compound	space group	method	remark	mixing enthalpy with respect to P4/mmm FeNi5P and P4/mmm FeNi5As [meV atom⁻¹]
Fe2Ni10AsP	I4/mmm	mBEEF	doubtful: it includes the strain energy of another functional's geometry	4.403